Ba1 Cu1 F6 Ni1 in C2
functional: HSE06
calculated band gap: 4.21 eV

Co2 Fe3 Ga1 in C2/m
functional: HSE06
calculated band gap: 0.00 eV

(11-20) Cd3 Se1 Te4 Zn2 surface in R3m, 8.8 Å film
functional: PBEsol
calculated band gap: 1.46 eV

(100) F3 Li2 Rb1 surface in I4/mmm, 5.8 Å film
functional: HSE06
calculated band gap: 7.38 eV